Computed values

Compound	Space group	Method	Result	experimental value
Na2Ca2NCl3	P-3m1	r²SCAN	ΔH_f -1.9 eV per atom	-
CsGeBr2Cl	No. 63	r²SCAN+rVV10	magnetic moment per atom 0.0 μB/atom	-
LaF3	No. 194	r²SCAN	ΔH_f -4.5 eV per atom	LaF3 (P-3c1): formation enthalpy = -405 kcal/mol (298 K)
SrAg2ZrF8	No. 97	r²SCAN	magnetic moment per atom 0.0 μB/atom	-